Computed values

## Fe5AgGe2 in Pn-3m, #224, far pair
DFT (r2SCAN) results
minimum distance between the two silver atoms: 5.134 Å

## AgAu5Zn3Ga6 in P-62m, #189, close pair
DFT (r2SCAN) results
minimum distance between the two silver atoms: 2.703 Å

## FeIr3Ag2Rh10 in P4mm, #99, middle pair
DFT (r2SCAN) results
minimum distance between the two silver atoms: 3.866 Å

## Ti7AgC8 in P4/mmm, far pair
DFT (r2SCAN) results
minimum distance between the two silver atoms: 4.377 Å